Calculated properties

[ωB97M-V//ωB97X-D3(BJ)] gaseous BrCl, name: bromine monochloride (remark: not checked against measurements): vertical ionization energy = 10.88 eV, adiabatic ionization energy = 10.79 eV, vertical electron affinity = 1.04 eV, adiabatic electron affinity = 2.54 eV
[PBE0-D3(BJ)//ωB97X-D3(BJ)] gaseous ReO(NMe2), name: (dimethylamido)oxorhenium (remark: not checked against measurements): vertical ionization energy = 7.26 eV, adiabatic ionization energy = 7.21 eV, vertical electron affinity = 0.95 eV, adiabatic electron affinity = 1.17 eV, anion vertical detachment energy = 1.42 eV
[CCSD(T)//ωB97X-D3(BJ)] gaseous CClI3, name: chlorotriiodomethane: vertical ionization energy = 9.10 eV
[r2SCAN-D4//ωB97X-D3(BJ)] gaseous GaF3(NCMe), name: (acetonitrile)trifluorogallium (remark: not checked against measurements): vertical ionization energy = 11.87 eV, adiabatic ionization energy = 11.36 eV, adiabatic electron affinity = 1.29 eV, anion vertical detachment energy = 2.99 eV
[r2SCAN-D4//ωB97X-D3(BJ)] gaseous InMe2(CF3), name: dimethyl(trifluoromethyl)indium (remark: not checked against measurements): vertical ionization energy = 9.28 eV, adiabatic ionization energy = 8.20 eV, vertical electron affinity = 0.25 eV, adiabatic electron affinity = 1.02 eV, anion vertical detachment energy = 1.82 eV
[B2GP-PLYP-D3(BJ)//ωB97X-D3(BJ)] gaseous InCl3(py), name: trichloro(pyridine)indium (remark: not checked against measurements): vertical ionization energy = 10.70 eV, adiabatic ionization energy = 9.67 eV, vertical electron affinity = 0.69 eV, adiabatic electron affinity = 1.23 eV, anion vertical detachment energy = 1.56 eV
[PBE0-D3(BJ)//ωB97X-D3(BJ)] gaseous Mo(C6H6)(CO), name: (benzene)(carbonyl)molybdenum (remark: not checked against measurements): vertical ionization energy = 6.52 eV, adiabatic ionization energy = 6.40 eV, vertical electron affinity = 0.52 eV, adiabatic electron affinity = 0.75 eV, anion vertical detachment energy = 0.97 eV
[B2GP-PLYP-D3(BJ)//ωB97X-D3(BJ)] gaseous NiF(OH), name: fluoro(hydroxo)nickel (remark: not checked against measurements; an electronic state is unsure): vertical ionization energy = 11.51 eV
[PBE0-D3(BJ)//ωB97X-D3(BJ)] gaseous SnCl2I, name: dichloroiodotin (remark: not checked against measurements): vertical ionization energy = 9.03 eV, adiabatic ionization energy = 8.31 eV, adiabatic electron affinity = 3.91 eV
[B2GP-PLYP-D3(BJ)//ωB97X-D3(BJ)] gaseous HfOCl2, name: dichlorooxohafnium (remark: not checked against measurements): vertical ionization energy = 11.31 eV, adiabatic ionization energy = 10.46 eV, vertical electron affinity = 2.04 eV, adiabatic electron affinity = 2.13 eV, anion vertical detachment energy = 2.24 eV
[r2SCAN-D4//ωB97X-D3(BJ)] gaseous SeMe(vinyl), name: methyl(vinyl)selenium (remark: not checked against measurements): vertical ionization energy = 8.03 eV, adiabatic ionization energy = 7.89 eV
[ωB97M-V//ωB97X-D3(BJ)] gaseous Ta(NtBu)(OH), name: (tert-butylimido)(hydroxo)tantalum (remark: not checked against measurements; spin-contaminated): vertical ionization energy = 6.83 eV, adiabatic ionization energy = 6.71 eV, vertical electron affinity = 0.64 eV, adiabatic electron affinity = 0.96 eV, anion vertical detachment energy = 1.40 eV
[B2GP-PLYP-D3(BJ)//ωB97X-D3(BJ)] gaseous Rh(OH)2, name: dihydroxorhodium (remark: not checked against measurements): vertical ionization energy = 9.34 eV, vertical electron affinity = 1.89 eV, adiabatic electron affinity = 2.06 eV, anion vertical detachment energy = 2.25 eV
[B2GP-PLYP-D3(BJ)//ωB97X-D3(BJ)] gaseous SiMe2Ph, name: dimethyl(phenyl)silicon (remark: not checked against measurements): vertical ionization energy = 6.75 eV, adiabatic ionization energy = 5.81 eV, vertical electron affinity = 0.61 eV, adiabatic electron affinity = 1.09 eV, anion vertical detachment energy = 1.60 eV
[r2SCAN-D4//ωB97X-D3(BJ)] gaseous AsH, name: arsenic monohydride (remark: not checked against measurements): vertical ionization energy = 9.79 eV, vertical electron affinity = 1.04 eV, adiabatic electron affinity = 1.05 eV, anion vertical detachment energy = 1.05 eV
[B2GP-PLYP-D3(BJ)//ωB97X-D3(BJ)] gaseous RuCl(CO)4, name: tetracarbonylchlororuthenium (remark: not checked against measurements): vertical ionization energy = 8.00 eV, adiabatic ionization energy = 7.67 eV, vertical electron affinity = 2.45 eV, adiabatic electron affinity = 3.04 eV, anion vertical detachment energy = 4.06 eV